compound  system  method  remark  result
clean copper (100) surface  MoCl5 adsorbed on a full inhibitor layer of butanethiol (bound by BuSH → C4H9S* + ½ H2; 5.9 per nm²), 1.01 nm² cell  transition-state theory on r2SCAN+rVV10  not checked against measurements; each molecule is taken to wait as the bound ion; the adsorbed precursor is ionized, so this holds only at about one per cell; with estimated vibrations  Arrhenius activation energy of molecular desorption at 400 °C 1.29 eV; log10 A (s⁻¹), molecular desorption, 400 °C 16.8; log10 of the molecular desorption rate constant in s⁻¹ at 250 °C 4.4; log10 of the molecular desorption rate constant in s⁻¹ at 400 °C 7.2; log10 of the molecular desorption rate constant in s⁻¹ at 550 °C 8.9
bare TiN(100)  MoCl5 adsorbed on a full inhibitor layer of octylphosphonic acid (bound by OctPO3H2 → PC8H18O3* + ½ H2; 5.0 per nm²), less one molecule per cell,, 1.78 nm² cell  transition-state theory on rev-vdW-DF2//r2SCAN+rVV10  not checked against measurements; each molecule is taken to wait as the bound ion; the adsorbed precursor is ionized, so this holds only at about one per cell; with estimated vibrations  Arrhenius activation energy of molecular desorption at 400 °C 1.11 eV; log10 of the molecular desorption rate constant in s⁻¹ at 250 °C 6.2; log10 of the molecular desorption rate constant in s⁻¹ at 400 °C 8.6; log10 of the molecular desorption rate constant in s⁻¹ at 550 °C 10.1
amorphous HfO2 with 6.7 OH per 100 Å² of surface  Hf(NO3)4 adsorbed on a full inhibitor layer of acetylacetone (enol) (bound by Hacac + OH* → C5H7O2* + H2O; 3.3 per nm²), 1.19 nm² cell  transition-state theory on r2SCAN+rVV10  not checked against measurements; one patch of a glass that a learned potential made; with estimated vibrations  log10 A (s⁻¹), molecular desorption, 250 °C 17.7
AlN(0001), with NH2 on three in four of the top Al atoms and NH3 on the rest, carrying the product of N-H* + MoCp2H2 → N-MoH2(C5H5)* + CpH  reaction MoH2(C5H5)* + H2 → MoH3* + CpH, 1.00 nm² cell, gas at 10 Pa  transition-state theory on HSE06-D3(BJ)//r2SCAN+rVV10  not checked against measurements; the polar slab has an unscreened field; the precursor's own reaction is doubtful  Ea,des of the gaseous product at 250 °C (Arrhenius) 1.92 eV; log10(k_des/s⁻¹) of the gaseous product at 250 °C 0.7